Computed values

amorphous InGaZnO<sub>4</sub> (a-InGaZnO<sub>4</sub>), In atom (with a share of the trapped electrons; neighbours O at 2.08, 2.17 and 2.26 Å; nearest metal Ga at 2.64 Å; 1.57 Å from the defect) at an O vacancy holding one H (charge -1; as H on metal; the missing O was bonded to 1 In, 1 Ga and 1 Zn; nearest metals In at 1.6 Å, Ga at 1.7 Å, Zn at 2.5 Å, Zn at 2.7 Å and Ga at 3.7 Å) / DFT (r2SCAN) (remark: such values missed their lab check, which had only other elements; a learned potential made the glass; metals trap two of the electrons, and in HSE06 such forms are almost never as stable as charge +1) / C_Q (e²qQ/h) of ¹¹⁵In 361 MHz / asymmetry parameter η of the electric field gradient tensor 0.74
amorphous indium gallium zinc oxide with an atomic ratio of In:Ga:Zn = 2:1:1, In atom (bonded to 5 O at 2.05 to 2.29 Å), melt-quench model no. 3, without defects / DFT (r2SCAN) (remark: such values missed their lab check, which had only other elements; a learned potential made the glass) / C_Q (e²qQ/h) of ¹¹⁵In 170 MHz / asymmetry parameter η of the electric field gradient tensor 0.59
amorphous In-Zn mixed oxide with a molar In-to-Zn ratio of 1:2, In atom (bonded to 5 O; 3.16 Å from the defect) at an O vacancy holding one H (charge +1; as H on metal; the missing O was bonded to 1 In and 2 Zn; nearest metals Zn at 1.9 Å, In at 2.0 Å, Zn at 2.0 Å, In at 3.2 Å and Zn at 3.3 Å) / LAK on r2SCAN geometries (remark: such values missed their lab check, which had only other elements; a learned potential made the glass) / C_Q (e²qQ/h) of ¹¹⁵In 305 MHz
amorphous In-Ga mixed oxide with a molar In-to-Ga ratio of 1:2, In atom (bonded to 6 O; 3.71 Å from the defect) at interstitial H (charge -1; as a hydroxyl; nearest metals Ga at 2.4 Å, In at 2.5 Å, In at 2.8 Å, Ga at 2.9 Å and Ga at 3.0 Å) / DFT (r2SCAN) (remark: such values missed their lab check, which had only other elements; a learned potential made the glass; it may ionize in a larger cell; metals trap two of the electrons, and in HSE06 such forms are almost never as stable as charge +1) / C_Q (e²qQ/h) of ¹¹⁵In 165 MHz / asymmetry parameter η of the electric field gradient tensor 0.29
amorphous indium gallium zinc oxide with an atomic ratio of In:Ga:Zn = 2:1:2, In atom (bonded to 6 O at 2.09 to 2.46 Å), melt-quench model no. 2, without defects / LAK on r2SCAN geometries (remark: such values missed their lab check, which had only other elements; a learned potential made the glass) / C_Q (e²qQ/h) of ¹¹⁵In 257 MHz
amorphous In-Ga mixed oxide with a molar In-to-Ga ratio of 1:1, In atom (bonded to 5 O at 2.02 to 2.25 Å), melt-quench model no. 2, without defects / HSE06 on r2SCAN geometries (remark: such values missed their lab check, which had only other elements; a learned potential made the glass; the sign means little, as η is near 1) / C_Q (e²qQ/h) of ¹¹⁵In 354 MHz
amorphous indium gallium zinc oxide with an atomic ratio of In:Ga:Zn = 5:1:6, In atom (bonded to 6 O; 2.73 Å from the defect) at interstitial H (charge +1; as a hydroxyl; nearest metals Zn at 2.6 Å, In at 2.7 Å, In at 2.7 Å, In at 2.9 Å and Zn at 2.9 Å) / HSE06 on r2SCAN geometries (remark: such values missed their lab check, which had only other elements; a learned potential made the glass) / C_Q (e²qQ/h) of ¹¹⁵In -204 MHz
amorphous indium gallium zinc oxide with an atomic ratio of In:Ga:Zn = 4:2:3, In atom (bonded to 5 O; 3.79 Å from the defect) at interstitial H (charge +1; as a hydroxyl; nearest metals Zn at 2.4 Å, In at 2.5 Å, Zn at 2.5 Å, In at 2.6 Å and In at 2.6 Å) / LAK on r2SCAN geometries (remark: such values missed their lab check, which had only other elements; a learned potential made the glass; the sign means little, as η is near 1) / C_Q (e²qQ/h) of ¹¹⁵In -110 MHz
amorphous indium gallium zinc oxide with an atomic ratio of In:Ga:Zn = 3:2:1, In atom (bonded to 6 O; 3.05 Å from the defect) at interstitial H (charge +1; as a hydroxyl; nearest metals Ga at 2.4 Å, In at 2.6 Å, Zn at 2.6 Å, Ga at 2.8 Å and In at 3.1 Å) / HSE06 on r2SCAN geometries (remark: such values missed their lab check, which had only other elements; a learned potential made the glass) / C_Q (e²qQ/h) of ¹¹⁵In -157 MHz
amorphous indium gallium zinc oxide with an atomic ratio of In:Ga:Zn = 3:1:1, In atom (bonded to 6 O; 3.69 Å from the defect) at an O vacancy holding two H (charge 0; as two H on metals; the missing O was bonded to 2 In and 2 Zn; nearest metals Zn at 1.9 Å, In at 2.2 Å, Zn at 2.5 Å, In at 2.5 Å and Zn at 3.0 Å) / HSE06 on r2SCAN geometries (remark: such values missed their lab check, which had only other elements; a learned potential made the glass) / C_Q (e²qQ/h) of ¹¹⁵In -139 MHz
amorphous In<sub>2</sub>O<sub>3</sub> (a-In<sub>2</sub>O<sub>3</sub>), In atom (bonded to 6 O at 2.06 to 2.37 Å), melt-quench model no. 2, without defects / LAK on r2SCAN geometries (remark: such values missed their lab check, which had only other elements; a learned potential made the glass) / C_Q (e²qQ/h) of ¹¹⁵In 200 MHz
amorphous In-Zn oxide (In:Zn = 1:1), In atom (bonded to 5 O; 2.82 Å from the defect) at interstitial H (charge -1; as a hydroxyl; nearest metals Zn at 2.3 Å, In at 2.5 Å, In at 2.6 Å, In at 2.8 Å and In at 2.8 Å) / DFT (r2SCAN) (remark: such values missed their lab check, which had only other elements; a learned potential made the glass; metals trap two of the electrons, and in HSE06 such forms are almost never as stable as charge +1; includes a lasting rearrangement of the glass) / C_Q (e²qQ/h) of ¹¹⁵In 246 MHz / asymmetry parameter η of the electric field gradient tensor 0.64
amorphous indium gallium zinc oxide with an atomic ratio of In:Ga:Zn = 2:2:1, In atom (bonded to 6 O at 2.12 to 2.63 Å), melt-quench model no. 6, without defects / r2SCAN with semicore states (remark: such values missed their lab check, which had only other elements; a learned potential made the glass; the sign means little, as η is near 1) / C_Q (e²qQ/h) of ¹¹⁵In 228 MHz
amorphous In-Ga-Zn oxide (In:Ga:Zn = 1:3:6), In atom (bonded to 5 O; 3.87 Å from the defect) at an O vacancy (charge 0; the missing O was bonded to 1 Ga and 3 Zn; nearest metals Zn at 1.5 Å, Ga at 1.5 Å, Zn at 2.0 Å, Zn at 2.3 Å and Zn at 3.4 Å) / LAK on r2SCAN geometries (remark: such values missed their lab check, which had only other elements; a learned potential made the glass) / C_Q (e²qQ/h) of ¹¹⁵In 170 MHz
amorphous In-Ga oxide (In:Ga = 3:1), In atom (bonded to 5 O at 2.08 to 2.19 Å), defect-free, quenched sample 1 / DFT (r2SCAN) (remark: such values missed their lab check, which had only other elements; a learned potential made the glass) / C_Q (e²qQ/h) of ¹¹⁵In -157 MHz / asymmetry parameter η of the electric field gradient tensor 0.58
amorphous indium gallium zinc oxide with an atomic ratio of In:Ga:Zn = 3:1:2, In atom (bonded to 5 O at 2.05 to 2.45 Å), melt-quench model no. 7, without defects / DFT (r2SCAN) (remark: such values missed their lab check, which had only other elements; a learned potential made the glass) / C_Q (e²qQ/h) of ¹¹⁵In -319 MHz / asymmetry parameter η of the electric field gradient tensor 0.75
amorphous indium gallium zinc oxide with an atomic ratio of In:Ga:Zn = 5:1:3, In atom (bonded to 6 O; 3.72 Å from the defect) at interstitial H (charge -1; as H on metal; nearest metals In at 1.8 Å, Ga at 2.0 Å, Ga at 2.6 Å, Zn at 2.8 Å and In at 3.4 Å) / DFT (r2SCAN) (remark: such values missed their lab check, which had only other elements; a learned potential made the glass; usually not the lowest form at this charge) / C_Q (e²qQ/h) of ¹¹⁵In 196 MHz / asymmetry parameter η of the electric field gradient tensor 0.88
amorphous In-Ga-Zn oxide (In:Ga:Zn = 1:1:2), In atom (bonded to 6 O at 2.04 to 2.38 Å), defect-free, quenched sample 1 / DFT (r2SCAN) (remark: such values missed their lab check, which had only other elements; a learned potential made the glass; the sign means little, as η is near 1) / C_Q (e²qQ/h) of ¹¹⁵In -228 MHz / asymmetry parameter η of the electric field gradient tensor 0.97
amorphous In-Ga-Zn oxide (In:Ga:Zn = 1:3:2), In atom (bonded to 6 O at 2.06 to 2.43 Å), defect-free, quenched sample 4 / LAK on r2SCAN geometries (remark: such values missed their lab check, which had only other elements; a learned potential made the glass) / C_Q (e²qQ/h) of ¹¹⁵In -271 MHz
amorphous indium gallium zinc oxide with an atomic ratio of In:Ga:Zn = 2:3:1, In atom (bonded to 5 O at 2.08 to 2.22 Å), melt-quench model no. 1, without defects / r2SCAN with semicore states (remark: such values missed their lab check, which had only other elements; a learned potential made the glass) / C_Q (e²qQ/h) of ¹¹⁵In 216 MHz
amorphous indium gallium zinc oxide with an atomic ratio of In:Ga:Zn = 10:1:1, In atom (neighbours O at 2.12, 2.13, 2.15, 2.18, 2.29 and 2.31 Å; nearest metal In at 3.11 Å; 2.67 Å from the defect) at interstitial H (charge +1; as a hydroxyl; nearest metals In at 2.6 Å, In at 2.7 Å, In at 2.8 Å, Ga at 3.0 Å and In at 3.2 Å) / HSE06 on r2SCAN geometries (remark: such values missed their lab check, which had only other elements; a learned potential made the glass) / C_Q (e²qQ/h) of ¹¹⁵In -79 MHz / asymmetry parameter η of the electric field gradient tensor 0.73
amorphous In-Ga-Zn oxide (In:Ga:Zn = 4:1:1), In atom (bonded to 5 O at 2.08 to 2.24 Å), defect-free, quenched sample 1 / r2SCAN with semicore states (remark: such values missed their lab check, which had only other elements; a learned potential made the glass) / C_Q (e²qQ/h) of ¹¹⁵In 318 MHz